| formula | space group | system | theory | calculated bandgap [eV] | experimental value |
|---|---|---|---|---|---|
| YCuO3(010) slab | Pbcm | 18.2 Å film | hybrid DFT (HSE06) | 1.96 | - |
| PtSnS | Pca21 | - | hybrid DFT (HSE06) | 1.05 | - |
| Sr2CaBN3 | P4/mmm | (110) surface, 5.2 Å film | HISS | 2.09 | - |
| ScZr2Au6 | C2/m | (100) surface, 8.6 Å film | hybrid DFT (HSE06) | 0.00 | - |
| Ag2PdO2 | C2/m | - | DFT-LDA | 0.24 | - |
| In2SnTeO8(010) slab | Cmmm | 7.0 Å film | r²SCAN+D3(BJ) | 1.96 | - |
| MgRu2Sn2(100) slab | P4/mbm | 3.7 Å film | r²SCAN+SOC | 0.00 | - |
| Bi2Se3 | P-3m1 | - | r²SCAN+D3(BJ) | 0.76 | Bi2Se3 (tetradymite, R-3m): band gap = 0.27 eV (298 K) |
| YSc2N3 | Pmmn | - | hybrid DFT (HSE06) | 0.95 | - |
| Mg2C | Fm-3m | - | HSE12s | 1.35 | - |
| CaN6 | Fddd | - | hybrid DFT (HSE06) | 4.78 | - |
| SrZrN2 | Imma | - | HSE03+SOC | 0.00 | - |
| In6Ga3BP4As6 | C2 | - | hybrid DFT (HSE06) | 0.95 | - |
| TiAuTl | F-43m | - | HISS | 0.56 | - |
| In5Ga3Te4Se4 | Cm | - | HSE12s | 0.89 | - |
| ordered Cs2La2Bi2Se0.5S0.5 | Cmmm | - | hybrid DFT (HSE06) | 0.00 | - |
| ordered Ga0.75Al0.25P0.25Sb0.75(11-20) slab | P3m1 | 10.5 Å film | hybrid DFT (HSE06) | 1.33 | - |
| ScSe2 | P-1 | sheet, 1 layer | SCAN+rVV10 | 1.98 | - |
| ordered Mg0.5Zn0.5SiO3 | C2/c | - | hybrid DFT (HSE06) | 6.00 | - |
| Sc3FeRu2Si3 | Amm2 | - | DFT-LDA | 0.00 | - |
| Ba2MgAu | R3m | (11-20) surface, 4.7 Å film | SCAN+rVV10 | 0.00 | - |
| VWO5 | P4/n | - | hybrid DFT (HSE06) | 2.70 | - |
| ZrSn2S2Se4 | Cm | sheet, 1 layer | HSE12s | 1.16 | - |
| Sn3S4Se2 | C2/m | - | r²SCAN+D3(BJ) | 1.19 | - |
| ZrTi2Ni9 | R-3m | (0001) surface, 6.2 Å film | hybrid DFT (HSE06) | 0.00 | - |
| Y4Al3Zn3 | Amm2 | - | hybrid DFT (HSE06) | 0.00 | - |
| PtNi3Al4(100) slab | I4/mmm | 8.2 Å film | hybrid DFT (HSE06) | 0.00 | - |
| CaNiIn2 | - | (001)-oriented film, about 8 Å thick, with Cd for the outermost In | hybrid DFT (HSE06) | 0.00 | - |
| Sr3SnTe4 | Pmm2 | - | PBEsol0 | 2.02 | - |
| YRu4Sn6 | I-42m | (001) surface, 4.9 Å film | PBEsol+DMFT | 0.00 | - |
| La2RhPdGe4(110) slab | Amm2 | 4.6 Å film | hybrid DFT (HSE06) | 0.00 | - |
| TaNbCrFe | P4mm | - | DFT (r2SCAN) | 0.00 | - |